- SiHCl3 + SnCl4 → SiCl4 + SnHCl3 (gas-phase ligand exchange): PW6B95-D3(BJ)//ωB97X-D3(BJ) (remark: not checked against measurements) activation enthalpy at 298 K (from separated reactants, singlet path) 137.0 kJ/mol